| Crystal | Case | Theory | Remark | Δd_7,8/d$_{bulk}$ (cation layers counted from the higher-vacuum-level face) [%] |
|---|---|---|---|---|
| M-phase (P21/c) Hf$_{0.5}$Zr$_{0.5}$O$_{2}$ ($\bar{1}$01) film with 8 layers of metal ions and vacuum on both sides | Hf and Zr occupying alternate planes, O adatoms in a peroxide configuration, 1 per side per 35 Å² surface cell | r²SCAN+rVV10 | not checked against measurements | -4.3 |